compound	symmetry	system	functional	surface energy γ [J m⁻²]
InCoHf2	C2/m	(100) surface, spin-unpolarized	r²SCAN+rVV10	2.0
Zn2GeSe4	I-4	(001) surface, terminated at a different atomic plane	r2SCAN meta-GGA	0.6